{"compound": "Sc-Os-Hg compound Sc₄OsHg₃", "space_group": "P4/mmm, No. 123", "method": "r2SCAN", "reflectance at a wavelength of 450 nm [%]": 47, "reflectance at a wavelength of 550 nm [%]": 48, "reflectance at a wavelength of 633 nm [%]": 49, "reflectance at a wavelength of 650 nm [%]": 49}
{"compound": "Y-Co-Sn compound YCoSn₂", "space_group": "Immm, No. 71", "method": "r2SCAN", "reflectance at a wavelength of 450 nm [%]": 46, "reflectance at a wavelength of 550 nm [%]": 47, "reflectance at a wavelength of 633 nm [%]": 47, "reflectance at a wavelength of 650 nm [%]": 47}
{"compound": "Nb-Ru-Ir compound Nb₄Ru₄Ir₅", "space_group": "I4/m, No. 87", "method": "r2SCAN", "reflectance at a wavelength of 450 nm [%]": 63, "reflectance at a wavelength of 550 nm [%]": 63, "reflectance at a wavelength of 633 nm [%]": 63, "reflectance at a wavelength of 650 nm [%]": 64}
{"compound": "YCo3Al2", "space_group": "P6/mmm", "method": "r2SCAN", "reflectance at a wavelength of 450 nm [%]": 48, "reflectance at a wavelength of 550 nm [%]": 53, "reflectance at a wavelength of 633 nm [%]": 55, "reflectance at a wavelength of 650 nm [%]": 55}
{"compound": "Y8Si3AsTe3", "space_group": "R-3m", "method": "r2SCAN+rVV10", "reflectance at a wavelength of 450 nm [%]": 34, "reflectance at a wavelength of 550 nm [%]": 34, "reflectance at a wavelength of 633 nm [%]": 40, "reflectance at a wavelength of 650 nm [%]": 40}
{"compound": "La2CuZn3Ga4", "space_group": "P-4m2", "method": "r2SCAN", "reflectance at a wavelength of 450 nm [%]": 54, "reflectance at a wavelength of 550 nm [%]": 55, "reflectance at a wavelength of 633 nm [%]": 56, "reflectance at a wavelength of 650 nm [%]": 56}
{"compound": "Ba-Ag-Zn compound Ba₂Ag₂Zn", "space_group": "C2/m, No. 12", "method": "r2SCAN", "reflectance at a wavelength of 450 nm [%]": 58, "reflectance at a wavelength of 550 nm [%]": 64, "reflectance at a wavelength of 633 nm [%]": 66, "reflectance at a wavelength of 650 nm [%]": 66}
{"compound": "ordered Ag₂In₀.₅Ga₀.₅", "space_group": "Cmcm, No. 63", "method": "r2SCAN", "reflectance at a wavelength of 450 nm [%]": 74, "reflectance at a wavelength of 550 nm [%]": 75, "reflectance at a wavelength of 633 nm [%]": 74, "reflectance at a wavelength of 650 nm [%]": 74}
{"compound": "Y-Zr-Rh compound Y₄ZrRh₅", "space_group": "P4/mmm, No. 123", "method": "r2SCAN", "reflectance at a wavelength of 450 nm [%]": 33, "reflectance at a wavelength of 550 nm [%]": 41, "reflectance at a wavelength of 633 nm [%]": 52, "reflectance at a wavelength of 650 nm [%]": 54}
{"compound": "Sc-Ni-Pt compound Sc₂NiPt", "space_group": "P4/mmm, No. 123", "method": "r2SCAN", "reflectance at a wavelength of 450 nm [%]": 31, "reflectance at a wavelength of 550 nm [%]": 39, "reflectance at a wavelength of 633 nm [%]": 51, "reflectance at a wavelength of 650 nm [%]": 53}
{"compound": "calcium scandium palladium germanide (CaSc₂Pd₄Ge₄)", "space_group": "Immm, No. 71", "method": "r2SCAN", "reflectance at a wavelength of 450 nm [%]": 48, "reflectance at a wavelength of 550 nm [%]": 49, "reflectance at a wavelength of 633 nm [%]": 46, "reflectance at a wavelength of 650 nm [%]": 45}
{"compound": "SbSe₃Sn", "space_group": "P2₁/m, No. 11", "method": "r2SCAN+rVV10", "reflectance at a wavelength of 450 nm [%]": 48, "reflectance at a wavelength of 550 nm [%]": 48, "reflectance at a wavelength of 633 nm [%]": 49, "reflectance at a wavelength of 650 nm [%]": 49}
{"compound": "Mo-Pd-Pt compound MoPd₃Pt₃", "space_group": "P6₃/m, No. 176", "method": "r2SCAN", "reflectance at a wavelength of 450 nm [%]": 64, "reflectance at a wavelength of 550 nm [%]": 67, "reflectance at a wavelength of 633 nm [%]": 70, "reflectance at a wavelength of 650 nm [%]": 70}
{"compound": "Mg-Au-In compound Mg₈Au₂In", "space_group": "C2/m, No. 12", "method": "r2SCAN", "reflectance at a wavelength of 450 nm [%]": 79, "reflectance at a wavelength of 550 nm [%]": 81, "reflectance at a wavelength of 633 nm [%]": 81, "reflectance at a wavelength of 650 nm [%]": 81}
{"compound": "Mg-Zr-Pd-Al compound MgZrPd₂Al₂", "space_group": "P3̄m1, No. 164", "method": "r2SCAN", "reflectance at a wavelength of 450 nm [%]": 51, "reflectance at a wavelength of 550 nm [%]": 46, "reflectance at a wavelength of 633 nm [%]": 48, "reflectance at a wavelength of 650 nm [%]": 49}
{"compound": "CuGeSi₃Zr₂", "space_group": "Cmcm, No. 63", "method": "r2SCAN", "reflectance at a wavelength of 450 nm [%]": 53, "reflectance at a wavelength of 550 nm [%]": 54, "reflectance at a wavelength of 633 nm [%]": 54, "reflectance at a wavelength of 650 nm [%]": 54}
{"compound": "Mg-Ag-Au compound MgAg₅Au₆", "space_group": "Cmmm, No. 65", "method": "r2SCAN", "reflectance at a wavelength of 450 nm [%]": 56, "reflectance at a wavelength of 550 nm [%]": 80, "reflectance at a wavelength of 633 nm [%]": 89, "reflectance at a wavelength of 650 nm [%]": 90}
{"compound": "Ta-Mo-Mn compound Ta₄Mo₃Mn", "space_group": "P4/mmm, No. 123", "method": "r2SCAN", "reflectance at a wavelength of 450 nm [%]": 52, "reflectance at a wavelength of 550 nm [%]": 53, "reflectance at a wavelength of 633 nm [%]": 53, "reflectance at a wavelength of 650 nm [%]": 54}
{"compound": "lanthanum platinum gallium antimonide (La₂Pt₄Ga₃Sb)", "space_group": "P4̄m2, No. 115", "method": "r2SCAN", "reflectance at a wavelength of 450 nm [%]": 42, "reflectance at a wavelength of 550 nm [%]": 56, "reflectance at a wavelength of 633 nm [%]": 55, "reflectance at a wavelength of 650 nm [%]": 58}
{"compound": "tungsten molybdenum nickel boride (WMoNiB₂)", "space_group": "Imm2, No. 44", "method": "r2SCAN", "reflectance at a wavelength of 450 nm [%]": 50, "reflectance at a wavelength of 550 nm [%]": 54, "reflectance at a wavelength of 633 nm [%]": 55, "reflectance at a wavelength of 650 nm [%]": 55}
{"compound": "Zr-Pt-Zn compound ZrPtZn₂", "space_group": "Cmcm, No. 63", "method": "r2SCAN", "reflectance at a wavelength of 450 nm [%]": 51, "reflectance at a wavelength of 550 nm [%]": 55, "reflectance at a wavelength of 633 nm [%]": 54, "reflectance at a wavelength of 650 nm [%]": 54}
{"compound": "Zr-Ag-Ga-Al compound ZrAgGaAl", "space_group": "Pmmm, No. 47", "method": "r2SCAN", "reflectance at a wavelength of 450 nm [%]": 51, "reflectance at a wavelength of 550 nm [%]": 48, "reflectance at a wavelength of 633 nm [%]": 46, "reflectance at a wavelength of 650 nm [%]": 46}
{"compound": "La-Sc-Cu compound LaSc₂Cu₉", "space_group": "P6₃/mmc, No. 194", "method": "r2SCAN", "reflectance at a wavelength of 450 nm [%]": 43, "reflectance at a wavelength of 550 nm [%]": 55, "reflectance at a wavelength of 633 nm [%]": 65, "reflectance at a wavelength of 650 nm [%]": 67}
{"compound": "Sc-Ti-Al compound Sc₂TiAl", "space_group": "P4/mmm, No. 123", "method": "r2SCAN", "reflectance at a wavelength of 450 nm [%]": 46, "reflectance at a wavelength of 550 nm [%]": 51, "reflectance at a wavelength of 633 nm [%]": 59, "reflectance at a wavelength of 650 nm [%]": 59}